compound	symmetry	functional	computed bandgap energy [eV]	measured
zinc-blende AlP	F-43m	GW (G0W0@PBE)	2.36	band gap = 2.45 eV (300 K)